According to MS-PBEl, a 2D slab of Pt2HfS2Se4 [C2/m] (1L) (remark: doubtful: it includes the strain energy of another functional's geometry) has an enthalpy of formation of -0.72 eV atom⁻¹.